r2SCAN+rVV10 run on AgZn2AlTe4 (space group I-42m) finished: volume = 29.2 Å³ per atom
HSE06 run on MoTeO6 (space group R-3) finished: volume = 12.3 Å³ per atom
HSE06+D3 run on TlAlTe2 (space group I-42d) finished: volume = 33.0 Å³ per atom
r2SCAN run on LaRh3O6 (space group Cmmm) finished: volume = 12.2 Å³ per atom